the fluorine-on-oxygen substitutional defect in amorphous indium-gallium-zinc oxide (In:Ga:Zn molar ratio of 1:2:1) (charge +1, as a fluoride ion, with F bonded to Ga at 1.86 Å, In at 2.15 Å, Zn at 2.29 Å) was studied in r²SCAN (remark: a learned potential made the glass), where its highest harmonic wavenumber of the defect's atoms, with the host held equals 515 cm-1 and its Bader charge of that F equals -0.80 e. An O atom (bonded to 3 In and 1 Zn; 2.90 Å from the defect) at an O vacancy holding one H (charge +1; as H on metal; the missing O was bonded to 3 In and 1 Ga; nearest metals Ga at 1.7 Å, In at 2.3 Å, In at 2.6 Å, In at 2.7 Å and In at 3.3 Å) in a-InGaZnO (In:Ga:Zn = 3:1:1) was studied in LAK on r2SCAN geometries (remark: such values missed their lab check; a learned potential made the glass), where its quadrupole coupling C_Q of ¹⁷O equals 1.89 MHz. germanium-doped ZrO$_{2}$, antipolar orthorhombic phase (Pbca), dopant concentration 6.25% of cation sites (clamped to the polar phase's (001) plane at -3% biaxial strain, in its own lowest orientation, one quasi-random Zr30Ge2O64 cell) was studied in GGA-PBEsol (remark: not checked against measurements), where its shortest edge of the pseudocubic cell equals 4.882 Å, its middle edge of the pseudocubic cell equals 5.121 Å and its longest edge of the pseudocubic cell equals 5.254 Å. Within HSE06 on r2SCAN geometries, an O atom (bonded to 1 In and 3 Zn; 3.95 Å from the defect) at interstitial H (charge -1; as a hydroxyl; nearest metals Zn at 2.4 Å, Zn at 2.4 Å, Ga at 2.5 Å, In at 2.9 Å and Ga at 2.9 Å) in amorphous InGaZnO$_{4}$ with a low mass density of 5.53 g cm⁻³ (remark: such values missed their lab check; a learned potential made the glass; metals trap two of the electrons, and in HSE06 such forms are almost never as stable as charge +1; includes a lasting rearrangement of the glass; the sign means little, as η is near 1) is found to have a quadrupole coupling C_Q of ¹⁷O of -2.42 MHz. Ga on B's site beside a vacancy of N in free-standing monolayer h-BN was studied in r2SCAN+rVV10 (remark: a lower bound, as the guest's own compounds aren't counted; not checked against measurements), where its formation energy when neutral (B-rich, with Ga from solid Ga) equals 5.67 eV and its formation energy when neutral (N-rich, with Ga from solid Ga) equals 5.67 eV. Within optB88-vdW//rev-vdW-DF2, *Si$_{2}$H$_{6}$ → *SiH$_{3}$SiH$_{2}$ + *H on Rh(111) predosed with chlorine to 4.0 atoms nm⁻² (1.01 nm² cell) (remark: the same calculation in rev-vdW-DF2 missed its lab check on clean surfaces' barriers; any barrier to entering the layer is left out; the saddle is mainly another motion than the bond's breaking) is found to have an energy of the transition state relative to the gas-phase reactant of -0.71 eV. Within r²SCAN, an In atom (neighbours O at 2.08, 2.15, 2.16, 2.20, 2.23 and 2.28 Å; nearest metal In at 3.18 Å; 4.67 Å from the defect) at an O vacancy (charge +1; the missing O was bonded to 1 In and 3 Zn; nearest metals In at 1.8 Å, Zn at 1.9 Å, Zn at 2.2 Å, Zn at 2.6 Å and Zn at 3.3 Å) in amorphous In-Zn mixed oxide with a molar In-to-Zn ratio of 1:1 (remark: not checked against measurements; a learned potential made the glass; it may ionize in a larger cell; this method's Ga and In couplings were 30 to 70% too small in two measured radicals; the isotropic part lacks core polarization; this form is never the stable one in HSE06) is found to have an isotropic ¹¹⁵In hyperfine coupling of 81.1 MHz, a principal ¹¹⁵In hyperfine value (smallest in size) of 76.8 MHz, a principal ¹¹⁵In hyperfine value (middle in size) of 77.8 MHz and a principal ¹¹⁵In hyperfine value (largest in size) of 88.7 MHz. Within HSE, a N$_\text{O}$-H$_\text{i}$ pair in zinc oxide (ZnO) (charge +1, spin 1/2, about Cs symmetry, nucleus: O with 4 Zn at 1.89 to 2.00 Å, 3.21 Å from the atom with the most spin) is found to have an isotropic ¹⁷O hyperfine coupling a of -6.09 MHz, an axial ¹⁷O hyperfine coupling b (A∥ = a + 2b) of -7.67 MHz, a quadrupole coupling eQVzz/h of ¹⁷O of -0.78 MHz, a field-gradient asymmetry η of 0.74, a net spin on the atom (in its Voronoi cell) of 0.042 electrons and a net s spin on the atom (in its PAW sphere) of 0.001 electrons. thermal ALD of CoAl on Al/Co-terminated CoAl(110) from Co(iPr-amd)2, then Al(CH3)2Cl, then H2 (doses: 10 Pa for 2 s then 100 Pa for 10 s then 100 Pa for 10 s, with 5 s purges, iPr-amd: N,N'-diisopropylacetamidinate) was studied in a mean-field microkinetic model on RPBE//rev-vdW-DF2 (worse than guessing on published processes) (remark: this model missed its lab check; the precursor already loosens a ligand as it lands; the model has no sink for the precursor's carbon, so any that stays limits growth; the precursor may be bound too weakly, as this method favours another spin; no growth of CoAl; that may be false, as this functional puts deposition too far uphill), where its net Al growth per cycle (200 °C) equals 0.00 atoms/nm², its net Co growth per cycle (200 °C) equals 0.00 atoms/nm², its net Al growth per cycle (300 °C) equals 0.00 atoms/nm² and its net Co growth per cycle (300 °C) equals 0.00 atoms/nm². Within r2SCAN with HSE06 band edges, the point defect Nb$_\text{C}$ in diamond (carbon) (in the growth that favours it most, with chemical potentials relative to the elements of -1.38 eV for Nb and 0.12 eV for C) (remark: not converged with the cell's size; not checked against measurements) is found to have a formation energy with Fermi level at valence band top (charge +1) of 12.38 eV, a formation energy with Fermi level at valence band top (charge 0) of 14.92 eV, a formation energy with Fermi level at valence band top (charge -1) of 18.58 eV, a formation energy with Fermi level at valence band top (charge -2) of 24.84 eV and a formation energy with Fermi level in mid gap of 14.92 eV. the aqueous conversion of [In(C4H5O6)(H2O)5]²⁺ (octahedral, singlet, ligand bound by 1 carboxyl O, protonated at alcohol O ×2 and carboxyl O) to [In(C4H5O6)(H2O)4]²⁺ (octahedral, singlet, ligand bound by 1 alcohol OH and 1 carboxyl O, protonated at alcohol O, carboxyl O and coordinated alcohol O) (balanced by liquid water; ligand, in any protonation state: L-tartrate) was studied in r2SCAN-D4/SMD//B3LYP-D4 with no outer waters (remark: not checked against measurements), where its standard Gibbs energy change at 25 °C equals 7.2 kJ/mol. Hg$_{2}$Na$_{3}$ (P4$_{2}$/mnm, No. 136) (r2SCAN structure) was studied in HSE06 + Boltzmann transport with a constant mean free path (remark: the same calculation in r2SCAN missed its lab check; so anisotropic that a polycrystal's value can lie far from the mean), where its apparent carrier density from the size of the mean Hall coefficient at 295 K equals 1.31 ×10²² cm⁻³ and its Hall mobility at 295 K per nm of mean free path equals 1.80 cm²/(V s). polar orthorhombic (Pca21) HfO$_{2}$ with Ce on 6.25% of the cation sites (clamped to the polar phase's (111) plane at +3% biaxial strain, in its own lowest orientation, one quasi-random Hf30Ce2O64 cell) was studied in r²SCAN (remark: not checked against measurements), where its energy relative to the polar Pca21 film equals 0.0 meV per formula unit. Within HSE06 on r2SCAN geometries, an In atom (bonded to 6 O; to 5 O without the defect; 2.66 Å from the defect) at interstitial H (charge +1; as a hydroxyl; nearest metals In at 2.6 Å, Zn at 2.7 Å, In at 2.7 Å, In at 2.7 Å and In at 2.8 Å) in a-InGaZnO (In:Ga:Zn = 2:1:2) (remark: such values missed their lab check, which had only other elements; a learned potential made the glass; the sign means little, as η is near 1) is found to have a quadrupole coupling C_Q of ¹¹⁵In of 216 MHz. Within r2SCAN + defect scattering theory, the point defect Va$_\text{V}$ in vanadium trialuminide (Al$_{3}$V) (I4/mmm, No. 139) (D022 structure) (remark: not checked against measurements; only the initial slope, as a whole at.% may add far less) is found to have a residual resistivity in the dilute limit (averaged over directions) of 131 μΩ cm per at.%, a residual resistivity in the dilute limit (along a) of 141 μΩ cm per at.% and a residual resistivity in the dilute limit (along c) of 113 μΩ cm per at.%. Within ωB97M-V//r2SCAN+rVV10, SiH$_{4}$ on the α-cristobalite SiO$_{2}$(101) facet with 4.9 Cl atoms per nm² (coverage 0.61 per nm², intact) (remark: not checked against measurements) is found to have an adsorption energy (negative if bound) of -0.26 eV. scission of surface-bound CH$_{2}$CNCH$_{2}$ into surface-bound CH$_{2}$CN and CH$_{2}$ on Cu(111) was studied in rev-vdW-DF2 (remark: this method missed its lab check), where its activation barrier from the adsorbed reactant equals 1.44 eV. Within HSE06 (partly with r2SCAN force constants) + T-matrix, Sn on Al's site in α-Al2O3 (R-3c) (charge -1) (remark: not checked against measurements; the defect's scattering is probably a little low; a weak resonance can come from the cell's size) is found to have a resonant phonon-scattering frequency of 3.4 THz. Within PBEsol + transition-state theory with r2SCAN vibrations, the point defect Vac$_\text{Ni}$ in nickel monoaluminide (NiAl) (Pm-3m, No. 221) (remark: the same calculation in r2SCAN missed its lab check on diffusion in compounds) is found to have a log10 of the defect's own diffusion coefficient in cm²/s at 300 °C of -23.5. breakdown of Al(CH3)Cl2 already adsorbed on Al/Sc-terminated Al3Sc(111) into AlCl2* and CH3* was studied in harmonic transition-state theory on RPBE//rev-vdW-DF2, where its log10 of the forward rate constant in s⁻¹ (200 °C) equals 3.4, its log10 of the forward rate constant in s⁻¹ (300 °C) equals 4.9, its log10 of the forward rate constant in s⁻¹ (400 °C) equals 5.9, its log10 of the backward rate constant in s⁻¹ (300 °C, per site at unit coverages) equals 7.2 and its log10 of the reaction probability per collision from the gas (300 °C) equals -5.4. An O atom (neighbours Ga at 1.88 Å (which has 4 O), Ga at 1.94 Å (5 O), In at 2.12 Å (5 O); 2.93 Å from the defect) at an O vacancy (charge 0; the missing O was bonded to 3 In and 1 Ga; nearest metals Ga at 1.6 Å, In at 1.9 Å, In at 2.4 Å, In at 2.5 Å and In at 3.7 Å) in amorphous In-Ga oxide (In:Ga = 3:1) (1 eV broadening, energy scale calibrated to ZnO's measured peak) was studied in r2SCAN with half a core hole (remark: such values missed their lab check; a learned potential made the glass), where its onset of the O K-edge absorption (where the cross-section reaches 0.25 Mb) equals 531.25 eV, its centroid of the O K-edge absorption (over 528 to 548 eV) equals 539.35 eV, its peak energy of the O K-edge absorption (1st of 5 peaks) equals 532.9 eV, its peak energy of the O K-edge absorption (2nd of 5 peaks) equals 534.8 eV, its peak energy of the O K-edge absorption (3rd of 5 peaks) equals 539.6 eV and its peak energy of the O K-edge absorption (4th of 5 peaks) equals 541.4 eV. Within r²SCAN, amorphous indium gallium oxide (2:1 In:Ga) with one O replaced by F (at an O site originally bonded to Ga at 1.85 Å, In at 2.07 Å, In at 2.11 Å) (remark: a learned potential made the glass; not checked against measurements; one site in one model; may include the glass's own relaxation; in a larger cell the conduction band may take its electrons) is found to have a transition level below conduction band (+1/-1) of -1.36 eV. Within optB88-vdW//rev-vdW-DF2, CH3CH2C(O)CCHCHCH* dissociation to CH3CH2C(O)CCHCHC* + H* at the (0001) surface of cobalt (remark: the same calculation in rev-vdW-DF2 missed its lab check) is found to have an activation barrier from the adsorbed reactant of 0.49 eV. A Mo atom (bonded to 2 O and 2 Cl, and to O of the surface) of intact adsorbed MoO2Cl2 on clean MgO(100) slab (coverage 0.71 per nm²) was studied in PBEsol ΔSCF on r2SCAN+rVV10 geometries (remark: its lab check passed, but had no case like this; its calibration, in a metal, may not carry over; a bond of the surface opens; less sure, as electrons probably drifted into a level that the hole pulls down; functionals disagree widely; less sure for a transition metal in a compound), where its core-level Mo 3d5/2 binding energy (from the vacuum level of the adsorbate-free surface, calibrated to one measured line) equals 236.29 eV. The reaction N-Ti(NMe2)3* + NH3 → N-Ti(NH2)(NMe2)2* + HNMe2 (co-reactant's ligand exchange; following N-H* + Ti(NMe2)4 → N-Ti(NMe2)3* + HNMe2; the grafted Ti is bonded to one NH of the surface) on β-Si$_{3}$N$_{4}$(0001) surface with 6.0 NH$_{2}$/nm² and 6.0 NH/nm² (1.50 nm² cell) was studied in transition-state theory on ωB97M-V//r2SCAN+rVV10 with a CCSD(T) cluster correction (remark: r2SCAN+rVV10 missed its lab check on barriers), where its log10 of the rate of crossing the barrier in s⁻¹ (from the gas at 1 Torr, per free site, 100 °C) equals -4.8, its log10 of the rate of crossing the barrier in s⁻¹ (from the gas at 1 Torr, per free site, 200 °C) equals -3.3, its log10 of the rate of crossing the barrier in s⁻¹ (from the gas at 1 Torr, per free site, 300 °C) equals -2.3, its log10 of the rate of crossing the barrier in s⁻¹ (from the gas at 1 Torr, per free site, 400 °C) equals -1.5, its log10 of the rate constant of crossing the barrier in s⁻¹ (from the adsorbed state, 100 °C) equals 2.0 and its log10 of the rate constant of crossing the barrier in s⁻¹ (from the adsorbed state, 200 °C) equals 4.3. Within RPBE//rev-vdW-DF2, the elementary step AlClF* + * → AlF* + Cl* on Al$_{3}$Ti(110) with Al termination (remark: this method puts whole depositions too far uphill) is found to have a reaction energy (each species adsorbed separately) of 0.41 eV. Within r2SCAN on HSE06 geometries, the point defect Ga$_\text{Hf}$ in ordered Hf$_{0.5}$Zr$_{0.5}$O$_{2}$ (Pc, No. 7) (polar orthorhombic phase, Hf and Zr in alternate (001) planes, charge -2, spin 1/2, about C1 symmetry, nucleus: Zr with 7 O at 2.01 to 2.29 Å, 3.46 Å from the atom with the most spin) (remark: this charge is never the stable one; the isotropic part lacks core polarization; in a test radical the isotropic part was over 25% off the all-electron value) is found to have an axial ⁹¹Zr hyperfine coupling b (A∥ = a + 2b) of -0.60 MHz. Within r²SCAN, a Ga atom (neighbours O at 1.85, 1.88, 1.91 and 1.97 Å; nearest metal Ga at 3.08 Å; 3.93 Å from the defect) at an O vacancy (charge +1; the missing O was bonded to 3 Ga; nearest metals Ga at 1.6 Å, Ga at 1.8 Å, Ga at 1.9 Å, Ga at 3.3 Å and Zn at 3.5 Å) in amorphous Ga-Zn mixed oxide with a molar Ga-to-Zn ratio of 2:1 (remark: not checked against measurements; a learned potential made the glass; it may ionize in a larger cell; this method's Ga and In couplings were 30 to 70% too small in two measured radicals; the isotropic part lacks core polarization; this form is never the stable one in HSE06) is found to have an isotropic ⁶⁹Ga hyperfine coupling of 240 MHz, a principal ⁶⁹Ga hyperfine value (smallest in size) of 236 MHz, a principal ⁶⁹Ga hyperfine value (middle in size) of 237 MHz and a principal ⁶⁹Ga hyperfine value (largest in size) of 248 MHz. Within r2SCAN+rVV10, SiPh(OMe)3 adsorbed on Si0.5Ge0.5(100)-(2×1), with one H on each dimer atom (coverage 0.41 per nm², intact) (remark: one random arrangement of the alloy) is found to have a net Bader charge on the adsorbate of -0.03 e and a vacuum level shift on adsorption of -0.17 eV. Within rev-vdW-DF2, the formation of AlBr* and CH$_{3}$CH(CH$_{2}$)CH$_{3}$* from Al(CH$_{3}$CH(CH$_{2}$)CH$_{3}$)Br* on the Al$_{3}$Ta(110) surface terminated by aluminum (remark: this method missed its lab check) is found to have an activation barrier from the adsorbed reactant of 1.11 eV. the reaction NiCp(NO)(g) + 2 SiH3N(CH3)2(g) → NiSi2(s) + CpH(g) + 2 CH3NCH2(g) + 7/2 H2(g) + NO(g) was studied in ωB97M-V with measured sublimation enthalpies and rev-vdW-DF2's formation energy of the solid (remark: this method missed its lab check), where its reaction enthalpy at 298 K equals 0.93 eV. Within PBEsol ΔSCF on r2SCAN+rVV10 geometries, a C atom (bonded to 2 H and 2 C) of intact adsorbed (2,4-dimethylpentadienyl)(ethylcyclopentadienyl)ruthenium on hydroxylated m-HfO$_{2}$(-111) slab with 2.3 singly coordinated and 2.3 bridge-bonded OH groups per nm² of surface (coverage 0.76 per nm²) (remark: its lab check passed, but had no case like this) is found to have a core-level C 1s binding energy (from the vacuum level of the adsorbate-free surface, calibrated to one measured line) of 290.12 eV.